First-principles data

r2SCAN meta-GGA run on AgPO3 (#167) finished: density = 6.886 g/cm³, mean distance to the nearest neighbour = 1.890 Å, lattice constant a = 5.027 Å, lattice constant c = 12.35 Å, mean distance from the P site to its 6 nearest neighbours = 1.796 Å
PBE0@PBE run on SnSSe (P-3m1) finished: calculated smallest direct gap = 2.529 eV